Computed values

1. FeRuZn6 [Cmcm]: HSE12s (remark: not the ground state) average DOS within approximately ±0.4 eV of the Fermi level 0.264 states/eV per atom, spin polarization P close to the Fermi level 9.11 %, maximum atom-resolved spin moment 3.049 μ_B
2. hexagonal Ti3C2As [P6_3/mmc, no. 194], neutral As self-interstitial, cell size N_atoms = 48: DFT (PBEsol) average DOS within approximately ±0.4 eV of the Fermi level 0.389 states/eV per atom
3. tetragonal Ga6Sr [P4/mmm, no. 123]: hybrid DFT (HSE06) average DOS within approximately ±0.4 eV of the Fermi level 0.260 states/eV per atom
4. tetragonal Ru6WTa [P4/mmm, no. 123], neutral Ta-on-W antisite defect, cell size N_atoms = 32: r2SCAN+SOC average DOS within approximately ±0.4 eV of the Fermi level 1.000 states/eV per atom